isolated neutral Al–Al diatomic system, lowest electronic state found, relative to the separated-atom limit; scalar-relativistic PBE0 (remark: not checked against measurements); two-body interaction energy at 1.4 Å separation: 12.66 eV; two-body interaction energy at 1.5 Å separation: 8.775 eV; two-body interaction energy at 1.6 Å separation: 5.785 eV; two-body interaction energy at 1.8 Å separation: 1.839 eV; two-body interaction energy at 2 Å separation: -0.226 eV; two-body interaction energy at 2.2 Å separation: -1.163 eV